Computed values

Crystal  Method  Remark  Intrinsic carrier concentration ni at T = 600 K [cm⁻³]  Intrinsic carrier concentration ni at T = 900 K [cm⁻³]
pyrochlore Tl2Pt2O7  r2SCAN + SOC  The undoped crystal's own electrons and holes change the coefficient by 10 μV/K or more up to 10¹⁹ per cm³ at 900 K, and the second set's often at heavier doping and lower temperature too. Those values hang on the gap, and on giving electrons and holes the same relaxation time. r2SCAN usually makes a gap too narrow. HSE06 gives these bands a gap of 1.70 eV  1.6e+16  5.3e+17